ordered NbAs₀.₅P₀.₅ (Imm2, #44), neutral As-on-Nb antisite (AsNb) (next to 2 As and 4 P), 36-atom supercell, referenced to the pure elements; DFT-LDA (remark: doubtful: it includes the strain energy of another functional's geometry); formation energy E_f 3.58 eV
Mg3ZnO4 (Cmmm), neutral O vacancy (next to 4 Mg and 2 Zn), 32-atom cell, from the pure elements; r²SCAN (remark: doubtful: it includes the strain energy of another functional's geometry); formation energy E_f 6.05 eV